{"formula": "4H-SiC", "sg": "P6_3mc", "case": "interstitial H adjacent to As replacing Si, 4H polytype, charge +1, spin 1/2, on the quasi-cubic site of Si, about Cs symmetry, nucleus: Si with 4 C at 1.87 Å and 1 H at 1.94 Å, 3.26 Å from the atom with the most spin", "xc": "HSE06 hybrid DFT", "remark": "this charge is never the stable one; the isotropic part lacks core polarization", "²⁹Si isotropic hyperfine coupling constant [MHz]": -43.6, "b(²⁹Si) (A∥ = a + 2b) [MHz]": -2.87}
{"formula": "polar Pca2₁ HfO2 with cation-site fractions of 6.25% Y and 6.25% Nb", "case": "(001) film at 0% biaxial strain, one quasi-random Hf28Y2Nb2O64 cell, single domain, axis 1 the long one and 3 along the polarization as counted from fluorite", "xc": "DFT-LDA", "remark": "not checked against measurements", "d33,f (clamped film, out-of-plane) [pm/V]": -3.90}
{"formula": "gas-phase dissociative electron attachment e⁻ + ZnMe2(thf) → ZnMe(thf)⁻ (as loosely held pieces) + CH3", "case": "thf: tetrahydrofuran", "xc": "r²SCAN-D4//ωB97X-D3(BJ)", "remark": "not checked against measurements", "thermodynamic threshold (T = 0 K) [eV]": 2.24}
{"formula": "amorphous oxide with a metal composition of In:Ga:Zn = 1:3:2", "case": "O atom (neighbours Ga at 1.80 Å (which has 4 O), In at 2.05 Å (5 O), Zn at 2.18 Å (5 O); 2.7 Å from the defect) at interstitial H (charge -1; as H on metal; nearest metals Zn at 1.6 Å, Ga at 1.8 Å, Zn at 2.8 Å, Zn at 2.9 Å and Ga at 2.9 Å)", "xc": "LAK ΔSCF on r²SCAN geometries", "remark": "not checked against measurements; a learned potential made the glass; usually not the lowest form at this charge; without the cell's charged background, about 0.2 eV higher per unit of positive charge", "O 1s binding energy relative to the average for oxygen in the defect-free film [eV]": -0.70}
{"formula": "GeSi3", "sg": "P-4m2", "case": "Gd replacing Ge, an ordered alloy", "xc": "DD-RSH-CAM", "nearest-neighbour Gd–Si distance, charge state +1 [Å]": 2.72, "displacement of Gd from the lattice site in charge state +1 [Å]": 0.98, "nearest-neighbour Gd–Si distance, charge state 0 [Å]": 2.76, "displacement of Gd from the lattice site in charge state 0 [Å]": 0.96, "nearest-neighbour Gd–Si distance, charge state -1 [Å]": 2.77, "displacement of Gd from the lattice site in charge state -1 [Å]": 1.00}
{"formula": "gas-phase negative ion formation via e⁻ + CH2ClCH2Cl → CH2ClCH2 + Cl⁻", "case": "parent molecule: 1,2-dichloroethane", "xc": "PBE0-D3(BJ)//ωB97X-D3(BJ)", "remark": "not checked against measurements", "thermodynamic threshold (T = 0 K) [eV]": -0.02}
{"formula": "amorphous indium-gallium oxide (2:1 In:Ga)", "case": "In atom (bonded to 5 O at 2.07 to 2.43 Å), defect-free, quenched sample 1", "xc": "r²SCAN with semicore states", "remark": "such values missed their lab check, which had only other elements; a learned potential made the glass", "¹¹⁵In quadrupolar coupling constant C_Q [MHz]": -218}
{"formula": "gaseous TeOF", "case": "name: fluorooxotellurium", "xc": "ωB97M-V without VV10//ωB97X-D3(BJ)", "magnitude of the dipole moment [D]": 3.70}
{"formula": "beta-Si3N4", "sg": "P6_3/m", "case": "interstitial N, charge 0, spin 1/2, about Cs symmetry, nucleus: Si with 5 N at 1.74 to 1.83 Å, 1.83 Å from the atom with the most spin", "xc": "r²SCAN on HSE06 geometries", "remark": "the isotropic part lacks core polarization", "²⁹Si isotropic hyperfine coupling constant [MHz]": 10.1, "b(²⁹Si) (A∥ = a + 2b) [MHz]": 0.91}
{"formula": "amorphous oxide with a metal composition of In:Ga:Zn = 2:1:3", "case": "O atom (bonded to 1 In and 3 Zn; 2.93 Å from the defect) at interstitial H (charge -1; as H on metal; nearest metals Zn at 1.7 Å, In at 2.0 Å, Zn at 3.0 Å, In at 3.0 Å and Zn at 3.5 Å)", "xc": "r2SCAN meta-GGA", "remark": "not checked against measurements; a learned potential made the glass; usually not the lowest form at this charge; without the cell's charged background, about 0.2 eV higher per unit of positive charge; with the core hole its sign may differ", "O 1s binding energy shift in the initial-state approximation, relative to the O mean in the pristine film [eV]": -0.05, "O 1s BE shift (initial state only, same atom, defective minus pristine) [eV]": -0.11}
{"formula": "ZnEt2 adsorbed on hydroxylated wurtzite ZnO(10-10), with 3.0 terminal OH, 3.0 bridging OH and 3.0 H2O per nm²", "case": "coverage 0.75 per nm², intact", "xc": "RPBE-D3//r²SCAN+rVV10", "remark": "not checked against measurements", "adsorbate binding energy E_b (more negative = stronger binding) [eV]": -0.77}
{"formula": "Si0.5Ge0.5(100)-(2×1) slab whose dimer atoms each carry one H", "case": "surface Si atom (bonded to Si and 2 Ge, and to O of the adsorbate; level with the adsorbate-free surface's top heavy atom) beside reacted benzaldehyde (turned into C7H7O (with H from the slab, on Si)), coverage 0.82 per nm²", "xc": "PBEsol ΔSCF on r²SCAN+rVV10 geometries", "remark": "its lab check passed, but had no case like this; one random arrangement of the alloy; other products may be lower", "Si 2p3/2 binding energy (referenced to the vacuum level of the adsorbate-free surface, calibrated to one measured line) [eV]": 104.83, "ΔBE(Si 2p3/2) vs. the substrate peak [eV]": 0.75}
{"formula": "amorphous InGaZnO4 of low density (5.53 g/cm³)", "case": "H atom (of a hydroxyl; nearest O at 1.005 and 1.70 Å; its O has Ga at 1.94 Å (which has 4 O), Zn at 2.00 Å (4 O), In at 2.34 Å (5 O)) at an O vacancy holding two H (charge +2; as one H on metal and a hydroxyl; the missing O was bonded to 2 In and 1 Zn; nearest metals In at 2.1 Å, In at 2.1 Å, Zn at 2.6 Å, Zn at 3.6 Å and Zn at 3.6 Å)", "xc": "r2SCAN meta-GGA", "remark": "such values missed their lab check, which had only other elements; a learned potential made the glass", "C_Q(²H) [MHz]": 0.182, "EFG asymmetry parameter η": 0.02}
{"formula": "reaction SnH2(CO)(g) + e⁻ → SnH2(g) + CO⁺(g) + 2e⁻", "xc": "PBE0-D3(BJ)//ωB97X-D3(BJ)", "remark": "not checked against measurements", "thermodynamic threshold (T = 0 K) [eV]": 14.52}
{"formula": "S substituting for one Ta atom at a depth of 4.6 Å in Ta(110)", "xc": "RPBE on rescaled rev-vdW-DF2 geometries", "remark": "the same calculation in rev-vdW-DF2 missed its lab check on pure metals", "formation energy of substitutional S on the Ta site relative to H2S(g) − H2(g) and Ta(s) [eV]": 0.68}
{"formula": "adlayer of iPr-dad on Si-terminated CoSi2(111)", "case": "1.49 nm² cell, iPr-dad: 1,4-diisopropyl-1,4-diazabutadiene", "xc": "r²SCAN+rVV10//rev-vdW-DF2", "remark": "not checked against measurements", "average chemisorption or physisorption energy per adsorbate at 0.7 per nm², negative if bound [eV]": -3.06, "average chemisorption or physisorption energy per adsorbate at 1.3 per nm², negative if bound [eV]": -2.87, "average chemisorption or physisorption energy per adsorbate at 2.0 per nm², negative if bound [eV]": -2.40}
{"formula": "MoHO2Cl* on Mo(110)", "xc": "rev-vdW-DF2", "sum of net atomic Bader charges over the adsorbate [e]": -2.14, "adsorption-induced work function change at a coverage of one adsorbate per 1.12 nm² [eV]": 0.48, "ω_max of the adsorbate (harmonic) [1/cm]": 1133}
{"formula": "a-HfO2-coated MoS2 monolayer", "case": "O atom (bonded to 5 Hf at 2.10 to 2.71 Å; 4.4 Å from the defect's centre; 4.7 Å into the amorphous HfO2 from the interface) at an O vacancy (charge +2; 2.1 Å into the amorphous HfO2 from the interface) in a stack", "xc": "HSE06 ΔSCF on HSE06+D3(BJ) geometries", "remark": "atoms' shifts narrowly missed their lab check; one small model of the interface", "ΔE_B(O 1s) referenced to the average line position inside the a-HfO2 layer without the defect [eV]": 0.16}
{"formula": "H2SO4-facilitated splitting of the Si–N linkage of Si(NH2)3-N(SiH3)2 (a molecular model of silicon nitride) by water in aqueous media", "case": "3 further explicit waters, etchant at 1 mol/L, its parts already together, associative path", "xc": "B3LYP-D4/C-PCM", "remark": "this method missed its lab check; probably overstates the barrier, as another protonated group would leave first; ωB97M-V's Si-N barriers are far below those from measured etch rates", "ΔG at 25 °C from the lower to the upper of the two points defining the ωB97M-V barrier [kJ mol⁻¹]": 68.9}
{"formula": "zinc-blende InP", "case": "Ir replacing In, net spin 1 μB at charge +1 and 2 μB at charge 0", "xc": "HSE06 hybrid DFT", "remark": "the spin is unsure; such values missed their lab check", "PL band width W(0 K) for electron capture by the +1 state [eV]": 0.13, "PL FWHM (0 K, hole capture, initial charge 0) [eV]": 0.13}
{"formula": "HfO2/SiO2/Si(001)", "case": "Si atom (bonded to 1 O at 1.66 Å and 3 Si at 2.33 to 2.43 Å; 5.1 Å from the defect's centre; 0.5 Å into the Si from the Si/SiO2 interface at the channel's upper face) at interstitial H (charge +1; 0.9 Å into the Si from the Si/SiO2 interface at the channel's upper face) in a stack", "xc": "PBEsol ΔSCF on HSE06 geometries", "remark": "atoms' shifts narrowly missed their lab check; one small model of the interface; a final state kept from drawing electrons into an empty level; the frozen core made Si's shifts 12% too large in test molecules", "Si 2p CLS vs. the average BE inside defect-free Si [eV]": 1.23, "initial-state (IS) core-level shift ΔE_IS of Si 2p, with the mean binding energy inside the defect-free silicon taken as zero [eV]": 0.99, "final-state contribution to the Si 2p core-level shift relative to the mean line inside defect-free Si [eV]": 0.24}
{"formula": "2H-WSe2 (P63/mmc) with Nb on 2% of the W sites (3.2×10²⁰ cm⁻³)", "case": "bulk layered crystal, periodic array of neutral dopants, at the undoped r2SCAN+rVV10 lattice, no spin-orbit coupling", "xc": "r²SCAN on r²SCAN+rVV10 geometries", "remark": "not checked against measurements", "rigid-band Fermi energy measured downward from the valence band edge of the dopant-free host at matched hole density [eV]": 0.200, "D(E_F) for rigid bands of the pure host at matched hole density [per eV per cm³]": 2.5e+21}
{"formula": "HSCH2CH2S + H⁺ + 2e⁻ channel in the electron ionization of gas-phase HSCH2CH2SH", "case": "parent molecule: 1,2-ethanedithiol", "xc": "B2GP-PLYP-D3(BJ)//ωB97X-D3(BJ)", "remark": "not checked against measurements", "thermodynamic threshold (T = 0 K) [eV]": 17.15}
{"formula": "perovskite SrTiO3 with 1 Sc for Ti and 1 interstitial H in 4 formula units", "case": "lowest arrangement found, stress-free, space group P1, pseudocubic axes a ≤ b ≤ c", "xc": "PBEsol on r²SCAN+rVV10 geometries", "remark": "this method missed its lab check", "optical relative permittivity parallel to a": 5.62, "ion-clamped dielectric constant along b": 5.16, "optical permittivity ε_∞ along c": 5.28}